We ran r²SCAN on r²SCAN+rVV10 geometries on a C atom (in C5H13O2Si; bonded to 2 H, C and Si) of the adsorbed product of the step Si-H* + Si(nPr)(OMe)3 → Si-Si(nPr)(OMe)2* + MeOH on H/Si(100)-(2×1) (1 ML, one H per dimer atom) (surface coverage 0.85 nm⁻²) (remark: the product may have lower forms) and found that its Bader charge of C (ground state) is -0.69 e, its Bader charge of C (with the core hole, counting its charge) is -1.39 e and its adsorbate's gain of Bader electrons with the core hole (which overstates the charge transfer) is 0.51.
When a C atom (in C4H10Al; bonded to 3 H and C; C-C 1.54 Å) of reacted AlEt3 (split into C4H10Al (on O) and C2H5 (on Ga)) on bare a-InGaZnO4 (surface coverage 0.86 nm⁻²) is calculated with r²SCAN on r²SCAN+rVV10 geometries (remark: one small patch, and a learned potential made the glass; other products may be lower), the Bader charge of C (ground state) is 0.02 e, the Bader charge of C (with the core hole, counting its charge) is -1.10 e and the adsorbate's gain of Bader electrons with the core hole (which overstates the charge transfer) is 0.11.
When a C atom (bonded to 3 H and C) of intact adsorbed acetylacetone (enol) on pristine ruthenium (0001) substrate (surface coverage 0.99 nm⁻²) is calculated with r²SCAN on r²SCAN+rVV10 geometries, the Bader charge of C (ground state) is 0.00 e, the Bader charge of C (with the core hole, counting its charge) is -1.13 e and the adsorbate's gain of Bader electrons with the core hole (which overstates the charge transfer) is 0.59.
When a C atom (in C2H7AlN; bonded to 3 H and C) of the adsorbed product of the step O-AlEt2* + NH3 → O-AlEt(NH2)* + C2H6 (earlier: AlEt3 monomer binds at O-H and loses Et as C2H6) on low-cristobalite SiO2 (101) facet terminated by single silanols at 4.9/nm² (surface coverage 0.61 nm⁻²) is calculated with r²SCAN on r²SCAN+rVV10 geometries (remark: the product may have lower forms), the Bader charge of C (ground state) is 0.05 e, the Bader charge of C (with the core hole, counting its charge) is -1.07 e and the adsorbate's gain of Bader electrons with the core hole (which overstates the charge transfer) is 0.06.
When a C atom (bonded to 3 H and Zn; one of 2 alike) of intact adsorbed ZnMe2 on hydroxylated α-Al2O3(0001), with 15.3 bridging OH per nm² (coverage 0.73 per nm²) is calculated with r²SCAN on r²SCAN+rVV10 geometries, the Bader charge of C (ground state) is -0.39 e, the Bader charge of C (with the core hole, counting its charge) is -1.20 e, the adsorbate's gain of Bader electrons with the core hole (which overstates the charge transfer) is 0.10 and the range of the initial-state C 1s shifts over the like atoms (highest less lowest) is 0.08 eV.
We ran r²SCAN on r²SCAN+rVV10 geometries on a C atom (in C5HF6O2; bonded to H and 2 C) of reacted hexafluoroacetylacetone (enol) (split into C5HF6O2 (on Hf) and H (on O)) on hydroxylated (-111) surface of monoclinic HfO2 with 2.3 terminal and 2.3 bridging OH groups per nm² (surface coverage 0.76 nm⁻²) (remark: other products may be lower) and found that its Bader charge of C (ground state) is 0.05 e, its Bader charge of C (with the core hole, counting its charge) is -1.21 e and its adsorbate's gain of Bader electrons with the core hole (which overstates the charge transfer) is 0.15.
We ran r²SCAN on r²SCAN+rVV10 geometries on a C atom (in C4H9S; bonded to 3 H and C) of reacted BuSH (split into C4H9S (on Zr) and H (on O)) on hydroxyl-covered monoclinic ZrO2(-111) with a bridging OH density of 4.5 × 10¹⁴ cm⁻² (surface coverage 0.75 nm⁻²) (remark: other products may be lower) and found that its Bader charge of C (ground state) is 0.00 e, its Bader charge of C (with the core hole, counting its charge) is -1.10 e and its adsorbate's gain of Bader electrons with the core hole (which overstates the charge transfer) is 0.09.
When a C atom (bonded to 3 H and C; one of 2 alike) of intact adsorbed acetylacetone (enol) on bare (100) face of TiN (surface coverage 0.86 nm⁻²) is calculated with r²SCAN on r²SCAN+rVV10 geometries (remark: the hole is probably overscreened in this small cell), the Bader charge of C (with the core hole, counting its charge) is -1.09 e and the adsorbate's gain of Bader electrons with the core hole (which overstates the charge transfer) is 0.49.
We ran r²SCAN on r²SCAN+rVV10 geometries on a C atom (in C6H15NSi; bonded to 3 H and C; one of 4 alike) of reacted SiH3(NiPr2) (split into C6H16NSi (on N and Ta) and H (on Ta)) on clean c-TaN(100) with a distorted structure (surface coverage 0.65 nm⁻²) (remark: the thin slab distorts; the surface is metastable, as it has a lower form; other products may be lower; the hole is probably overscreened in this small cell) and found that its Bader charge of C (with the core hole, counting its charge) is -1.09 e and its adsorbate's gain of Bader electrons with the core hole (which overstates the charge transfer) is 0.44.
We ran r²SCAN on r²SCAN+rVV10 geometries on a C atom (in C2H5; bonded to 2 H and C, and to Ir of the surface; one of 2 alike) of the adsorbed product of the step ZnEt* → Zn* + Et* (earlier: ZnEt2 dissociates at its bond to Et) on pristine iridium (111) substrate (surface coverage 0.98 nm⁻²) (remark: the product may have lower forms) and found that its Bader charge of C (ground state) is -0.13 e, its Bader charge of C (with the core hole, counting its charge) is -1.06 e, its adsorbate's gain of Bader electrons with the core hole (which overstates the charge transfer) is 0.79 and its range of the initial-state C 1s shifts over the like atoms (highest less lowest) is 0.13 eV.
We ran r²SCAN on r²SCAN+rVV10 geometries on a C atom (bonded to 3 C, and to Ti of the surface) of intact adsorbed Pt(MeCp)Me3 on pristine C54 TiSi2(001) (surface coverage 0.64 nm⁻²) (remark: the thin slab distorts; the surface is metastable, as it has a lower form; partly dissociated, with a bond stretched by over 18%; at best metastable, as a reacted form is lower) and found that its Bader charge of C (ground state) is -0.15 e, its Bader charge of C (with the core hole, counting its charge) is -1.23 e and its adsorbate's gain of Bader electrons with the core hole (which overstates the charge transfer) is 0.88.
We ran r²SCAN on r²SCAN+rVV10 geometries on a C atom (in CO; bonded to O, and to Ni of the surface) of reacted CO2 (split into O (on Al and Ni) and CO (on Ni)) on bare (110) face of NiAl (surface coverage 1.08 nm⁻²) (remark: other products may be lower) and found that its Bader charge of C (ground state) is 0.91 e, its Bader charge of C (with the core hole, counting its charge) is 0.20 e and its adsorbate's gain of Bader electrons with the core hole (which overstates the charge transfer) is 1.10.